{"formula": "In₂TiF₆", "sg": "Fm-3m, #225", "xc": "r2SCAN+rVV10", "magnetization M [μB/atom]": 0.00}